Task: estimate the transition-state theory on optB88-vdW//r2SCAN+rVV10 result for dicarbonyl(cyclopentadienyl)(ethyl)ruthenium adsorbed on a full inhibitor layer of aniline (bound by aniline → C6H6N* + ½ H2; 4.5 per nm²), less one molecule per cell, on pristine TiN(100) (slab cell with a surface area of 1.78 nm²) (remark: not checked against measurements; with estimated vibrations).
Answer: molecular desorption activation energy from the local Arrhenius slope at 250 °C 1.03 eV, log10 of the rate constant for non-dissociative desorption in s⁻¹ at 150 °C 6.7, log10 of the rate constant for non-dissociative desorption in s⁻¹ at 250 °C 9.1 and log10 of the rate constant for non-dissociative desorption in s⁻¹ at 350 °C 10.7

Task: estimate the transition-state theory on optB88-vdW//r2SCAN+rVV10 result for bis(N,N'-diisopropylacetamidinato)cobalt adsorbed on bare Ru(0001) (1.57 nm² cell) (remark: not checked against measurements; the adsorbed molecule has a nearly broken bond).
Answer: molecular desorption activation energy from the local Arrhenius slope at 250 °C 3.92 eV, log10 of the rate constant for non-dissociative desorption in s⁻¹ at 150 °C -20.6, log10 of the rate constant for non-dissociative desorption in s⁻¹ at 250 °C -11.6, log10 of the rate constant for non-dissociative desorption in s⁻¹ at 350 °C -5.6 and log10 of the rate constant for non-dissociative desorption in s⁻¹ at 450 °C -1.3

Task: estimate the transition-state theory on optB88-vdW//r2SCAN+rVV10 result for H2 adsorbed on hydroxylated monoclinic ZrO2(-111), with 4.5 bridging OH per nm², carrying the product of Ru(acac)2(CO)2 → Ru(acac)(CO)2* + acac* (1.33 nm² cell) (remark: not checked against measurements; the precursor's own reaction is doubtful).
Answer: molecular desorption activation energy from the local Arrhenius slope at 250 °C 0.03 eV, log10 of the rate constant for non-dissociative desorption in s⁻¹ at 150 °C 12.4, log10 of the rate constant for non-dissociative desorption in s⁻¹ at 250 °C 12.4, log10 of the rate constant for non-dissociative desorption in s⁻¹ at 350 °C 12.5 and log10 of the rate constant for non-dissociative desorption in s⁻¹ at 450 °C 12.5

Task: estimate the transition-state theory on rev-vdW-DF2//r2SCAN+rVV10 result for MoF6 adsorbed on β-Si3N4(0001) functionalized with Si-H (6.0 nm⁻²) and NH (6.0 nm⁻²) (slab cell with a surface area of 1.50 nm²) (remark: not checked against measurements; includes a rearrangement of the surface; the adsorbed molecule has a nearly broken bond).
Answer: molecular desorption activation energy from the local Arrhenius slope at 250 °C 1.00 eV, log10 of the rate constant for non-dissociative desorption in s⁻¹ at 150 °C 3.6, log10 of the rate constant for non-dissociative desorption in s⁻¹ at 250 °C 5.9, log10 of the rate constant for non-dissociative desorption in s⁻¹ at 350 °C 7.5 and log10 of the rate constant for non-dissociative desorption in s⁻¹ at 450 °C 8.6

Task: estimate the transition-state theory on HSE06-D3(BJ)//r2SCAN+rVV10 result for dicarbonyl(cyclopentadienyl)cobalt adsorbed on a full inhibitor layer of (dimethylamino)trimethylsilane (bound by SiMe3(NMe2) + H* → SiC3H9* + C2H7N; 2.8 per nm²), less one molecule per cell, on a-SiO2 slab with 4.1 surface OH per nm² (slab cell with a surface area of 1.45 nm²) (remark: not checked against measurements; one patch of a glass that a learned potential made; the slab has a lower form; with estimated vibrations).
Answer: molecular desorption activation energy from the local Arrhenius slope at 250 °C 0.56 eV, log10 of the rate constant for non-dissociative desorption in s⁻¹ at 150 °C 10.5, log10 of the rate constant for non-dissociative desorption in s⁻¹ at 250 °C 11.8 and log10 of the rate constant for non-dissociative desorption in s⁻¹ at 350 °C 12.6

Q: What does transition-state theory on rev-vdW-DF2//r2SCAN+rVV10 give for H2O adsorbed on a full inhibitor layer of isopropanol (bound by iPrOH + OH* → C3H7O* + H2O; 5.0 per nm²) on a-HfO2 slab with 6.7 surface OH per nm² (slab cell with a surface area of 1.19 nm²) (remark: r2SCAN+rVV10 missed its lab check on layers' densities and losses; one patch of a glass that a learned potential made)?
A: The molecular desorption activation energy from the local Arrhenius slope at 250 °C is 0.64 eV, the log10 of the rate constant for non-dissociative desorption in s⁻¹ at 150 °C is 9.0, the log10 of the rate constant for non-dissociative desorption in s⁻¹ at 250 °C is 10.5, the log10 of the rate constant for non-dissociative desorption in s⁻¹ at 350 °C is 11.5 and the log10 of the rate constant for non-dissociative desorption in s⁻¹ at 450 °C is 12.1.

Task: estimate the transition-state theory on r2SCAN+rVV10 result for tetrakis(dimethylamido)hafnium adsorbed on a full inhibitor layer of 1-hexene (bound by BuCHCH2 → C6H11* + ½ H2; 3.4 per nm²) on bare W(110) (1.48 nm² cell) (remark: not checked against measurements; with estimated vibrations).
Answer: molecular desorption activation energy from the local Arrhenius slope at 250 °C 0.77 eV, log10 of the desorption prefactor of the molecularly adsorbed species in s⁻¹ at 250 °C 19.1, log10 of the rate constant for non-dissociative desorption in s⁻¹ at 150 °C 9.9, log10 of the rate constant for non-dissociative desorption in s⁻¹ at 250 °C 11.7 and log10 of the rate constant for non-dissociative desorption in s⁻¹ at 350 °C 12.9

Task: estimate the transition-state theory on rev-vdW-DF2//r2SCAN+rVV10 result for (cyclopentadienyl)indium adsorbed on a full inhibitor layer of (dimethylamino)trimethylsilane (bound by SiMe3(NMe2) + H* → SiC3H9* + C2H7N; 2.7 per nm²), less one molecule per cell, on a-Al2O3 slab with 7.2 surface OH per nm² (slab cell with a surface area of 1.11 nm²) (remark: not checked against measurements; one patch of a glass that a learned potential made; the slab has a lower form; with estimated vibrations).
Answer: molecular desorption activation energy from the local Arrhenius slope at 250 °C 0.65 eV, log10 of the rate constant for non-dissociative desorption in s⁻¹ at 150 °C 8.3, log10 of the rate constant for non-dissociative desorption in s⁻¹ at 250 °C 9.8 and log10 of the rate constant for non-dissociative desorption in s⁻¹ at 350 °C 10.8